DFT results

neutral B atom interacting with a neutral Ti atom in vacuum, lowest state found, impact parameter b = 0, vs. E_cm; scalar-relativistic PBE0 (remark: not checked against measurements); distance of closest approach r_0 at E = 1 eV 1.375 Å; distance of closest approach r_0 at E = 3 eV 1.276 Å; distance of closest approach r_0 at E = 10 eV 1.102 Å; distance of closest approach r_0 at E = 30 eV 0.911 Å; distance of closest approach r_0 at E = 100 eV 0.699 Å; distance of closest approach r_0 at E = 300 eV 0.4954 Å
bare (110) face of tungsten, reaction C5H7O2* + NH3 → Hacac + NH2* at a full inhibitor layer of acetylacetone (enol) (bound by Hacac → C5H7O2* + ½ H2; 2.7 per nm²), surface cell area 1.48 nm²; r²SCAN+rVV10; lower limit of the transition-state imaginary frequency 1111 1/cm; zero-point correction to the activation energy measured from the separated reactants 0.00 eV
amorphous InGaZnO4 with a low mass density of 4.75 g cm⁻³, O atom (bonded to 3 In and 1 Zn; 2.44 Å from the defect) at an O vacancy (charge 0; the missing O was bonded to 3 In and 1 Ga; nearest metals In at 1.6 Å, In at 2.2 Å, In at 2.5 Å, Ga at 2.6 Å and Zn at 3.4 Å); DFT (r2SCAN) (remark: not checked against measurements; a learned potential made the glass; with the core hole its sign may differ); ΔE_B(O 1s, initial state) with respect to the pristine-film O average 0.23 eV; initial-state oxygen 1s core-electron binding energy minus that of the same atom without the defect 0.23 eV
Si dangling orbital (•Si≡Ge2Si) in the near-interface region of HfO2/SiO2 on (001)-oriented Si0.75Ge0.25 strained to the Si lattice, 0.6 Å into the Si0.75Ge0.25 from interface 4, the lower (001) face of Si0.75Ge0.25 against SiO2, total charge 0, reaction: Si• + HF → Si-F + H; r²SCAN+rVV10 (remark: one path at one site in one model; the released atom ends up bonded, not free; not checked against measurements); reaction energy, ΔE -0.10 eV
Hf0.5Zr0.5O2 in the antipolar Pbca phase with Ge substituting on 6.25% of cation sites and uncompensated V_O on 3.12% of O sites, fully relaxed Hf15Zr15Ge2O62 supercell, one special quasi-random structure; r²SCAN+rVV10 (remark: not checked against measurements); shortest lattice parameter of the pseudocubic cell 5.001 Å; intermediate pseudocubic lattice constant 5.089 Å; longest pseudocubic lattice parameter 5.252 Å
aqueous cleavage of the Si-O bond of Si(OH)-O at a bridgehead of the cage Si(OSiH2O)3SiH (a cluster model of SiO2) by acid hydrolysis with H3O⁺, explicit solvation by 3 further H2O, 1 mol dm⁻³ etchant, by an associative mechanism; ωB97M-V/C-PCM//B3LYP-D4 (remark: this method missed its lab check; probably too high, as the hydronium must stay beside the bond); ΔG‡ at 25 °C (maximum rise in G from the reactants or any prior minimum) 95.7 kJ mol⁻¹; log10 of the Eyring rate constant per bond (s⁻¹) at 25 °C and 1 M etchant -4.0
decomposition of adsorbed SiIOCH(CH2N(CH3)2)(CH3) to adsorbed SiOCH(CH2N(CH3)2)(CH3) and adsorbed I over Ni-terminated δ-Ni2Si(100) (indexed with b < a < c); harmonic transition-state theory on RPBE//rev-vdW-DF2 (remark: the saddle is mainly another motion than the bond's breaking); log10(k_f/s⁻¹) at 200 °C 10.1; log10(k_f/s⁻¹) at 300 °C 10.5; log10(k_f/s⁻¹) at 400 °C 10.8; common logarithm of the rate constant of the back reaction in s⁻¹ per site, at 300 °C and unit coverages 5.8
cleavage of hydrogen from surface-bound CH2CHCH2, with CH2CHCH and H both staying adsorbed, on CoSi2(111) terminated by silicon; harmonic transition-state theory on r²SCAN+rVV10//rev-vdW-DF2 (remark: the same calculation in rev-vdW-DF2 missed its lab check on barriers; the barrier may be too low, as DFT didn't follow the whole path); log10(k_f/s⁻¹) at 200 °C 4.2; log10(k_f/s⁻¹) at 300 °C 6.0; log10(k_f/s⁻¹) at 400 °C 7.2; common logarithm of the rate constant of the back reaction in s⁻¹ per site, at 300 °C and unit coverages 4.4
C15 ZrMo2 in Fd-3m; RPBE (remark: not checked against measurements); Drude plasma frequency squared, (ħω_p,D)² 23.9 eV²
a-SiO2 (4.1 OH/nm²), reaction O-[C4H12NSi]* + MoOCl4 → O-MoCl4(O[C4H12NSi])* at a full inhibitor layer of bis(dimethylamino)dimethylsilane (bound by SiMe2(NMe2)2 + H* → SiC4H12N* + C2H7N; 2.1 per nm²), surface cell area 1.45 nm²; r²SCAN+rVV10 (remark: not checked against measurements; one patch of a glass that a learned potential made; the adsorbed precursor is ionized, so this holds only at about one per cell; the slab has a lower form); transition-state energy relative to the adsorbed state 2.07 eV
the reaction Ru(tmm)(CO)3* → Ru(tmm)(CO)2* + CO* on Ru(0001) precovered with 3.1 tmm per nm², 1.59 nm² cell, tmm: trimethylenemethane; RPBE//rev-vdW-DF2 (remark: getting through the layer probably has a higher barrier); transition-state energy relative to the gas-phase reactant 4.02 eV
cubic NiAl (nickel monoaluminide) in Pm-3m, Ni antisite on the Al site (NiAl); RPBE + dilute-defect thermodynamics with r²SCAN vibrations (remark: not checked against measurements); lg c_d at thermal equilibrium, 400 °C, stoichiometric material, c_d per lattice site -5.2; log10 of the equilibrium defect site fraction (per lattice site) at 400 °C, 0.2 at.% Al excess -10.3; log10 of the equilibrium defect site fraction (per lattice site) at 400 °C, 0.2 at.% Ni excess -2.7
Si(100)-(2×1):H with one H bonded to each Si of every dimer, band of the rock of CH3 bonded to Al (the 2nd highest in wavenumber of 3 such; 2 modes per cell) at the reacting site after the step Si-H* + AlMe3 → Si-AlMe2* + CH4, 1.2 nm² surface cell; DFT (PBEsol) (remark: not checked against measurements; the product may have lower forms); IR intensity per cell with the field normal to the surface 0.4 km/mol
CHFCN + H⁻ channel of DEA to gaseous CH2FCN, parent molecule: fluoroacetonitrile; ωB97M-V//ωB97X-D3(BJ) (remark: not checked against measurements); thermochemical threshold E_th(0 K) 3.12 eV
atomic Al adsorbed on Al-terminated θ-CuAl2(001) precovered with 8.2 N per nm², 1.46 nm² cell; rev-vdW-DF2 (remark: the surface itself rearranges; the layer rearranges into a higher form than its reference, and a lower one may exist; an adsorbed atom has sunk below the surface; the search may have missed a lower arrangement of the layer; may include a further rebuilding of the surface); adsorption-induced work function shift Δφ -0.18 eV; maximum harmonic vibrational wavenumber of the adsorbate 341 1/cm
amorphous Si2N2O network, reaction Si-O + H2O → Si-OH + H-O of one molecule with one Si-O bond, attack at Si bearing 2 O and 2 N, leaving O attached to 2 Si with a bond angle of 89°, at one 1.67 Å bond selected for a low-energy product; PBE0-D3(BJ) on r²SCAN+rVV10 geometries (remark: a learned potential made the glass); calculated electronic gap of the cell at k = 0 before the gas molecule enters 4.96 eV; calculated cell bandgap at the Γ point with the molecule adjacent, prior to reaction 4.95 eV; calculated E_g (supercell, Γ, product state) 4.98 eV
β-Si3N4 in P63/m, Ag on Si's site, net spin 1 μB at charge -2 and 0 μB at charge -3; DD-r²SCAN (remark: such values missed their lab check); relaxation energy in charge state -2, from the equilibrium geometry of charge state -3 0.69 eV; Huang–Rhys S of the final charge state -2 after a vertical transition at the geometry of charge state -3 13; effective harmonic phonon energy of the q = -2 potential energy curve in the -2/-3 configuration coordinate diagram 42 meV; relaxation energy in charge state -3, from the equilibrium geometry of charge state -2 0.66 eV; Huang–Rhys S of the final charge state -3 after a vertical transition at the geometry of charge state -2 13; effective harmonic phonon energy of the q = -3 potential energy curve in the -2/-3 configuration coordinate diagram 39 meV
amorphous In-Zn oxide (In:Zn = 1:2), Zn atom (neighbours O at 1.90, 1.97 and 2.02 Å; H at 1.72 Å; nearest metal Zn at 2.75 Å; 1.72 Å from the defect) at an O vacancy holding one H (charge -1; as H on metal; the missing O was bonded to 1 In and 2 Zn; nearest metals Zn at 1.8 Å, Zn at 2.0 Å, In at 2.2 Å, In at 3.2 Å and Zn at 3.3 Å); LAK on r²SCAN geometries (remark: such values missed their lab check; a learned potential made the glass; it may ionize in a larger cell; metals trap two of the electrons, and in HSE06 such forms are almost never as stable as charge +1); ⁶⁷Zn quadrupolar coupling constant C_Q 11.1 MHz; quadrupolar asymmetry parameter η_Q 0.38
amorphous SiOₓ with x = 1.75 (modelled as Si40O70), reaction Si-O + NH3 → Si-NH2 + H-O of one molecule with one Si-O bond, at one 1.63 Å bond picked for a low product, with the attacked Si bonded to 4 O, and the leaving O to 2 Si at an angle of 139° to the bond; r²SCAN+rVV10 (remark: the glass is a bond-switching model); zero-point contribution to the precursor-state energy (referenced to the gas-phase molecule and pristine glass) 0.07 eV; ZPE correction to the TS energy (relative to the gas-phase molecule and the empty glass) 0.10 eV; ZPE-corrected minus uncorrected reaction energy (both measured from the free gas and the empty glass) 0.08 eV
Heusler Cu2ZrAl; RPBE + Boltzmann transport (remark: the same calculation in r2SCAN missed its lab check); EMFP at 295 K (ρλ product / phonon-limited resistivity) 7.15 nm; electronic mean free path at 295 K, weighted by contribution to the current 7.27 nm
α-alumina, Sb-for-Al substitution (SbAl), charge -3, spin 1/2, about C1 symmetry, nucleus: O with 3 Al at 1.77 to 1.92 Å and 1 Sb at 2.12 Å, 2.12 Å from the atom with the most spin; r²SCAN on HSE06 geometries (remark: this charge is never the stable one); quadrupolar coupling constant χ of oxygen-17 -2.05 MHz; site spin magnetisation (Voronoi-cell integration) 0.050 electrons
a-In–Ga–Zn–O with cation ratio In:Ga:Zn = 2:1:3, H atom (neighbours Ga at 1.55 Å (which has 3 O), Zn at 1.98 Å (4 O); nearest O at 2.41 and 2.62 Å) at an O vacancy holding one H (charge 0; as H on metal; the missing O was bonded to 2 In, 1 Ga and 1 Zn; nearest metals In at 1.7 Å, In at 1.8 Å, Ga at 2.5 Å, Zn at 2.6 Å and Zn at 3.2 Å); DFT (r2SCAN) (remark: not checked against measurements; a learned potential made the glass; this form is never the stable one in HSE06); ¹H Fermi contact hyperfine coupling 37.1 MHz; weakest principal hyperfine coupling to the hydrogen-1 nucleus 34.8 MHz; ¹H hyperfine interaction along the principal axis of second-strongest coupling 35.5 MHz; principal value of A(¹H) with the largest magnitude 40.9 MHz
TiSi2 in Fddd, Ge on Ti's site, rich limits set by the pure elements or spontaneous vacancies, ignoring other compounds; RPBE on r²SCAN geometries (remark: not checked against measurements); heat of solution of bulk germanium at the Ti-rich limit 4.49 eV; heat of solution of bulk germanium at the Si-rich limit 2.95 eV
adsorbate-free cubic-phase TaN(100) with structural distortion, surface N atom (bonded to 5 Ta, and to Si of the adsorbate; 0.6 Å below the adsorbate-free surface's top heavy atom) beside intact adsorbed SiH4, 0.65 nm⁻² coverage; r²SCAN ΔSCF on r²SCAN+rVV10 geometries (remark: its lab check passed, but had no case like this; the thin slab distorts; the surface is metastable, as it has a lower form; the slab is probably too thin, so it may be 0.4 eV off; at best metastable, as a reacted form is lower); Fermi-referenced N 1s XPS binding energy calibrated to a single measured peak 397.95 eV; nitrogen 1s core-electron binding energy shift (ΔCEBE) from the same level in the substrate -0.48 eV; N 1s XPS shift due to initial-state effects, measured from the substrate's own peak -0.74 eV; screening component of the substrate-referenced nitrogen 1s binding-energy shift 0.26 eV
gaseous Ru(allyl)(CO)⁻, singlet, anion of: (allyl)(carbonyl)ruthenium; ωB97X-D3(BJ) (remark: a ground state's spin is unsure); smallest ruthenium–carbon internuclear separation (central atom to ligand) 1.814 Å; max. central atom-ligand distance d(Ru-C) 2.207 Å; C-Ru-allyl angle 123 degrees
a-In–Ga–Zn–O with cation ratio In:Ga:Zn = 3:1:2, O atom (bonded to 3 In and 1 Zn at 1.96 to 2.47 Å), defect-free, melt-quenched sample 7; DFT (r2SCAN) (remark: such values missed their lab check; a learned potential made the glass); oxygen-17 quadrupolar coupling C_Q 3.44 MHz; quadrupolar asymmetry parameter η_Q 0.60
the gas-phase dissociation V(CF3)Cl3⁺ → V(CF3)Cl2⁺ (rearranged) + Cl; ωB97M-V//ωB97X-D3(BJ) (remark: not checked against measurements); reaction energy for dissociation at 0 K 1.69 eV
hydrogenated a-Si containing 10 atomic percent hydrogen (represented by H12Si108), one Ar atom, at rest in the lowest-energy site of one cell, centered 2.57 Å from the nearest atom of the pristine glass, shortest contact Ar–H 2.65 Å; r²SCAN+rVV10 (remark: a learned potential made the glass); highest harmonic frequency from the guest-only partial Hessian 100 1/cm; ω_harm of the guest (2nd highest mode, fixed host) 70 1/cm; 3rd highest harmonic frequency of the guest (host atoms fixed) 50 1/cm
CH3C(O)O* → CH2C(O)O* + H* on Mo(111); RPBE//rev-vdW-DF2; E_a from the adsorbed reactant 1.05 eV
hydrogenated amorphous silicon carbide (SiC:H) with 42% H (modelled as Si40C44H60), reaction Si-H + HCl → Si-Cl + H2 of one molecule with one Si-H bond, at one 1.48 Å bond picked as typical, with the attacked Si bonded to H at 1.48, C at 1.92, C at 1.93 and C at 2.03 Å, and the leaving H to 1 Si; PBE0-D3(BJ) on r²SCAN+rVV10 geometries (remark: the glass is a bond-switching model); calculated electronic gap of the cell at k = 0 before the gas molecule enters 4.47 eV; calculated cell bandgap at the Γ point with the molecule adjacent, prior to reaction 4.47 eV; calculated transition-state band gap at Γ 3.65 eV; calculated E_g (supercell, Γ, product state) 4.46 eV
the reactant complex of the gas-phase reaction WCl5 + Si(OH)(OSiH3)3 → W(OSi(OSiH3)3)Cl4 + HCl, doublet; second reactant: a molecular model of a lone silanol; surface modeled: silica; PBE0-D3(BJ)//ωB97X-D3(BJ) (remark: not checked against measurements; strong spin-orbit coupling is left out); enthalpy at 298 K with respect to the infinitely separated reactants -83.5 kJ mol⁻¹
gas-phase dissociative electron attachment e⁻ + Ti(NH2)(NMe2)2 → Ti(NH2)(NMe2) + NMe2⁻; B2GP-PLYP-D3(BJ)//ωB97X-D3(BJ) (remark: not checked against measurements; a structure keeps a stray imaginary mode); thermochemical threshold E_th(0 K) 3.19 eV